Computed values

SCAN run on orthorhombic TiNb2Ge6 (space group #21), point defect Va_Nb^{×}, 36-atom supercell, elemental reference states (remark: doubtful: it includes the strain energy of another functional's geometry) finished: formation energy = 3.3 eV
DFT (r2SCAN) run on tetragonal Au4Al (space group #87), point defect Va_Al^{×}, 25-atom supercell finished: density of states N(E) averaged over approximately E_F ± 0.4 eV = 0.270 states/eV per atom
DFT (r2SCAN) run on tetragonal lead iron tantalate (space group #87), (100)-oriented surface, 11.2 Å thick film (remark: not the ground state) finished: largest atomic spin magnetic moment = 3.916 Bohr magnetons
DFT (r2SCAN) run on monoclinic lutetium pyrogermanate (space group #12), (110)-oriented surface, 10.7 Å thick film finished: surface energy σ = 1.1 J/m2
RS-DDH run on orthorhombic Cs2Ni3S4 (space group #69), point defect Va_S^{×}, 36-atom supercell finished: computed width of the largest electronic gap close to E_F = 1.949 eV, computed energy gap between occupied and unoccupied states = 1.949 eV
hybrid DFT (HSE06) run on Pd3Te2, (010) surface slab, approximately 11 Å thick, with S on the outermost Te sites (remark: doubtful) finished: density of states N(E) averaged over approximately E_F ± 0.2 eV = 0.361 states/eV per atom
DFT (PBEsol) run on monoclinic La4N2SSe2 (space group #12) finished: electron effective mass = 0.76 m₀
DFT (PBEsol) run on SrPdSb (space group P-6m2), (11-20) surface, 11.3 Å film finished: density of states N(E) averaged over approximately E_F ± 0.2 eV = 0.592 states/eV per atom